NiV₂Te₂O₁₀ in P-1, (101) surface, outermost layer a half layer of Te, subsurface O, from the bulk band edges
functional: hybrid DFT (HSE06)
ionization energy: 7.4 eV

RbHgSbSe₃ in P2₁/c, (111) surface, outermost layer RbHgSe, subsurface Se, from the bulk band edges
functional: hybrid DFT (HSE06)
ionization energy: 5.1 eV

TaNbO₅ in Cc, (20-1) surface, outermost layer O, subsurface O, O, Ta, a half layer of O and Nb, from the bulk band edges
functional: hybrid DFT (HSE06)
ionization energy: 10.5 eV

C₃H₁₂Li₂N₆O₇S in C2/c, (001) surface, outermost layer a half layer of H, subsurface a half layer of H, HON, H, N, Li, H₂O, C₃O₃N₂S, H₂O, Li, N, H, HON and 2 H, from the bulk band edges
functional: hybrid DFT (HSE06)
ionization energy: 7.0 eV

ordered Mg₀.₂₅Zn₀.₇₅S in P-43m, (210) surface, outermost layer Mg (out of MgZn), subsurface a half layer of S, a half layer of Zn and 2 S, from the bulk band edges
functional: hybrid DFT (HSE06)
ionization energy: 6.8 eV

BiRhS in P2₁3, (210) surface, outermost layer Rh, subsurface Bi₂S₂, from the bulk band edges
functional: hybrid DFT (HSE06)
ionization energy: 5.0 eV

alpha-nickel(II) molybdate in C2/m, (11-1) surface, outermost layer 3 O, subsurface Mo, from the bulk band edges
functional: r²SCAN+U
ionization energy: 8.0 eV

BaNi₄O₈ in R-3m, (0001) surface, outermost layer a half layer of Ba, subsurface 4 O, from the bulk band edges
functional: hybrid DFT (HSE06)
ionization energy: 3.0 eV

SrAg₂SnSe₃S in P1, (1-11) surface, outermost layer 2 Se, subsurface SrAg₂Sn, from the bulk band edges
functional: r²SCAN+rVV10
ionization energy: 4.8 eV

tin(II) sulfate in P-1, (010) surface, outermost layer O, subsurface O and Sn, from the bulk band edges
functional: r²SCAN+rVV10
ionization energy: 6.0 eV

Y₂MgHfO₆ in P2₁/c, (010) surface, outermost layer 2 O, subsurface YO, from the bulk band edges
functional: hybrid DFT (HSE06)
ionization energy: 7.3 eV

La4As2O3S6 in Iba2, (010) surface, ending in half a plane of O over LaS, from the bulk band edges
functional: DFT (r2SCAN)
ionization energy: 5.4 eV

Rb₄Zr₆CCl₁₈ in C2/m, (010) surface, outermost layer Cl, subsurface 2 Cl, from the bulk band edges
functional: hybrid DFT (HSE06)
ionization energy: 5.0 eV

Ho2Cu(SO4)2(TeO3)2 in P-1, (010) surface, ending in O over O and Te, from the bulk band edges
functional: DFT (r2SCAN)
remark: 4f levels left out
ionization energy: 6.9 eV

LaInWO₆ in P-31c, (10-10) surface, outermost layer In (out of InW), subsurface 2 O, 2 O, W (out of InW) and 2 O, from the bulk band edges
functional: hybrid DFT (HSE06)
ionization energy: 6.7 eV

6H hexagonal perovskite Ba₃Cr₂MoO₉, (11-20) surface, outermost layer 2 O, subsurface O, from the bulk band edges
functional: r²SCAN+U
ionization energy: 5.2 eV

ordered Sn₀.₅Ge₀.₅Te in R-3m, (10-11) surface, outermost layer a half layer of Ge, subsurface Te, from the bulk band edges
functional: hybrid DFT (HSE06)
ionization energy: 4.3 eV

PbSb2O6-type manganese(II) antimonate, (10-11) surface, outermost layer O, subsurface O and Sb, from the bulk band edges
functional: r²SCAN+U
ionization energy: 7.3 eV

BaFeN₂ in Cmce, (010) surface, outermost layer Fe, subsurface 2 N, from the bulk band edges
functional: DFT (r2SCAN)
ionization energy: 4.1 eV

zirconium(IV) fluoride in P2₁/c, (001) surface, outermost layer F, subsurface F and Zr, from the bulk band edges
functional: hybrid DFT (HSE06)
ionization energy: 12.8 eV

Mg3P2 in Ia-3, (111) surface, ending in 3 Mg over 3 Mg and 3 Mg, from the bulk band edges
functional: hybrid DFT (HSE06)
ionization energy: 4.6 eV

Cd2SnSiP4 in I-4, (101) surface, ending in half a plane of P over Cd, from the bulk band edges
functional: DFT (r2SCAN)
ionization energy: 5.6 eV

CaY2O4 in Fd-3m, (111) surface, ending in half a plane of Y over Ca, from the bulk band edges
functional: hybrid DFT (HSE06)
ionization energy: 4.1 eV

dilithium naphthalenedicarboxylate in P2₁/c, (102) surface, outermost layer 2 H, subsurface O, from the bulk band edges
functional: hybrid DFT (HSE06)
ionization energy: 6.2 eV